{"formula": "amorphous indium gallium zinc oxide with an atomic ratio of In:Ga:Zn = 1:3:6", "case": "Zn atom (bonded to 4 O; 3.10 Å from the defect) at interstitial H (charge -1; as H on metal; nearest metals Zn at 1.6 Å, Zn at 1.7 Å, Zn at 2.9 Å, Zn at 3.1 Å and Zn at 3.2 Å)", "xc": "DFT-r2SCAN", "remark": "such values missed their lab check; a learned potential made the glass; usually not the lowest form at this charge; includes a lasting rearrangement of the glass", "quadrupole coupling C_Q of ⁶⁷Zn [MHz]": 15.4, "field-gradient asymmetry η": 0.37}
{"formula": "amorphous In-Zn-O with In:Zn = 1:2", "case": "Zn atom (bonded to 5 O at 2.01 to 2.22 Å), defect-free, melt-quenched sample 5", "xc": "HSE06 on r2SCAN geometries", "remark": "such values missed their lab check; a learned potential made the glass", "quadrupole coupling C_Q of ⁶⁷Zn [MHz]": 24.3}
{"formula": "amorphous In-Zn oxide (In:Zn = 1:3)", "case": "Zn atom (bonded to 4 O; 3.89 Å from the defect) at an O vacancy (charge 0; the missing O was bonded to 3 In and 1 Zn; nearest metals In at 1.8 Å, In at 2.0 Å, Zn at 2.5 Å, In at 2.7 Å and In at 3.5 Å)", "xc": "LAK on r2SCAN geometries", "remark": "such values missed their lab check; a learned potential made the glass; it may ionize in a larger cell", "quadrupole coupling C_Q of ⁶⁷Zn [MHz]": 27.3}
{"formula": "amorphous Ga-Zn-O with Ga:Zn = 1:1", "case": "Zn atom (neighbours O at 1.85, 1.92 and 1.95 Å; nearest metal Ga at 2.64 Å; 2.34 Å from the defect) at an O vacancy (charge +2; the missing O was bonded to 1 Ga and 3 Zn; nearest metals Ga at 2.1 Å, Zn at 2.2 Å, Zn at 2.3 Å, Zn at 2.4 Å and Zn at 3.7 Å)", "xc": "HSE06 on r2SCAN geometries", "remark": "such values missed their lab check; a learned potential made the glass", "quadrupole coupling C_Q of ⁶⁷Zn [MHz]": 49.6, "field-gradient asymmetry η": 0.72}
{"formula": "amorphous indium gallium zinc oxide with an atomic ratio of In:Ga:Zn = 2:1:3", "case": "Zn atom (bonded to 4 O; 3.48 Å from the defect) at an O vacancy (charge +2; the missing O was bonded to 2 In and 2 Zn; nearest metals In at 2.4 Å, In at 2.4 Å, Zn at 2.6 Å, Zn at 3.4 Å and Zn at 3.5 Å)", "xc": "DFT-r2SCAN", "remark": "such values missed their lab check; a learned potential made the glass", "quadrupole coupling C_Q of ⁶⁷Zn [MHz]": 27.2, "field-gradient asymmetry η": 0.33}
{"formula": "amorphous Ga-Zn oxide (Ga:Zn = 1:5)", "case": "Zn atom (bonded to 4 O at 1.87 to 2.07 Å), defect-free, quenched sample 6", "xc": "DFT-r2SCAN", "remark": "such values missed their lab check; a learned potential made the glass; the sign means little, as η is near 1", "quadrupole coupling C_Q of ⁶⁷Zn [MHz]": -22.5, "field-gradient asymmetry η": 0.96}
{"formula": "amorphous Ga-Zn-O with Ga:Zn = 1:2", "case": "Zn atom (bonded to 5 O; 3.61 Å from the defect) at an O vacancy holding one H (charge +1; as H on metal; the missing O was bonded to 1 Ga and 2 Zn; nearest metals Ga at 1.7 Å, Zn at 1.9 Å, Zn at 3.3 Å, Zn at 3.3 Å and Ga at 3.3 Å)", "xc": "HSE06 on r2SCAN geometries", "remark": "such values missed their lab check; a learned potential made the glass", "quadrupole coupling C_Q of ⁶⁷Zn [MHz]": 10.8}
{"formula": "amorphous indium gallium zinc oxide with an atomic ratio of In:Ga:Zn = 2:1:2", "case": "Zn atom (bonded to 5 O; 2.50 Å from the defect) at interstitial H (charge -1; as a hydroxyl; nearest metals Zn at 2.4 Å, Zn at 2.5 Å, In at 2.7 Å, In at 2.9 Å and In at 3.0 Å)", "xc": "LAK on r2SCAN geometries", "remark": "such values missed their lab check; a learned potential made the glass; it may ionize in a larger cell; metals trap two of the electrons, and in HSE06 such forms are almost never as stable as charge +1; includes a lasting rearrangement of the glass", "quadrupole coupling C_Q of ⁶⁷Zn [MHz]": 21.1}
{"formula": "amorphous In-Zn-O with In:Zn = 2:1", "case": "Zn atom (bonded to 4 O; 2.65 Å from the defect) at interstitial H (charge -1; as a hydroxyl; nearest metals Zn at 2.3 Å, Zn at 2.4 Å, Zn at 2.7 Å, In at 2.7 Å and In at 3.0 Å)", "xc": "LAK on r2SCAN geometries", "remark": "such values missed their lab check; a learned potential made the glass; it may ionize in a larger cell; metals trap two of the electrons, and in HSE06 such forms are almost never as stable as charge +1", "quadrupole coupling C_Q of ⁶⁷Zn [MHz]": 31.8}
{"formula": "amorphous indium gallium zinc oxide with an atomic ratio of In:Ga:Zn = 1:4:1", "case": "Zn atom (bonded to 4 O; to 5 O without the defect; 1.99 Å from the defect) at an O vacancy (charge +2; the missing O was bonded to 2 Ga and 1 Zn; nearest metals Zn at 2.0 Å, Ga at 2.3 Å, Ga at 2.6 Å, In at 3.0 Å and Ga at 3.7 Å)", "xc": "DFT-r2SCAN", "remark": "such values missed their lab check; a learned potential made the glass; includes a lasting rearrangement of the glass", "quadrupole coupling C_Q of ⁶⁷Zn [MHz]": -15.5, "field-gradient asymmetry η": 0.46}
{"formula": "amorphous indium gallium zinc oxide with an atomic ratio of In:Ga:Zn = 1:1:2", "case": "Zn atom (bonded to 4 O; 2.45 Å from the defect) at two interstitial H from a split H2 (charge 0; as one H on metal and a hydroxyl; the metals nearest to either H are Zn at 1.6 Å, Zn at 2.5 Å, In at 2.6 Å, In at 2.6 Å and In at 2.8 Å)", "xc": "LAK on r2SCAN geometries", "remark": "such values missed their lab check; a learned potential made the glass", "quadrupole coupling C_Q of ⁶⁷Zn [MHz]": 26.9}
{"formula": "amorphous In-Zn oxide (In:Zn = 1:5)", "case": "Zn atom (bonded to 4 O; 2.75 Å from the defect) at interstitial H (charge -1; as a hydroxyl; nearest metals Zn at 2.5 Å, Zn at 2.5 Å, Zn at 2.6 Å, Zn at 2.7 Å and In at 2.9 Å)", "xc": "DFT-r2SCAN", "remark": "such values missed their lab check; a learned potential made the glass; it may ionize in a larger cell; metals trap two of the electrons, and in HSE06 such forms are almost never as stable as charge +1; includes a lasting rearrangement of the glass", "quadrupole coupling C_Q of ⁶⁷Zn [MHz]": 11.6, "field-gradient asymmetry η": 0.12}
{"formula": "amorphous In-Zn oxide (In:Zn = 1:1)", "case": "Zn atom (with a share of the trapped electrons; neighbours O at 1.86, 1.99 and 2.01 Å; nearest metal In at 2.66 Å; 5.62 Å from the defect) at interstitial H (charge -1; as a hydroxyl; nearest metals In at 2.5 Å, In at 2.7 Å, In at 2.8 Å, In at 2.8 Å and In at 3.1 Å)", "xc": "LAK on r2SCAN geometries", "remark": "such values missed their lab check; a learned potential made the glass; it may ionize in a larger cell; metals trap two of the electrons, and in HSE06 such forms are almost never as stable as charge +1", "quadrupole coupling C_Q of ⁶⁷Zn [MHz]": -23.4, "field-gradient asymmetry η": 0.21}